the gas-phase oxygen transfer CuCl + N2O → CuOCl + N2 by ωB97M-V//ωB97X-D3(BJ) (remark: this method missed its lab check on activation energies; spin-contaminated) -> singlet TS enthalpy relative to isolated reactants (T = 298 K) 91.7 kJ mol⁻¹
gas-phase formation of SiF3N(CH3)2 and SiH3F from SiF4 and SiH3N(CH3)2 via ligand exchange by r²SCAN-D4//ωB97X-D3(BJ) (remark: not checked against measurements) -> singlet TS enthalpy relative to isolated reactants (T = 298 K) 32.5 kJ mol⁻¹